DFT results

Calculations on pseudomorphic Pd on Cu(111) with r2SCAN+rVV10 yield a lattice mismatch strain with respect to the film's own fcc (111) (positive for a film in tension) of -8.5 %.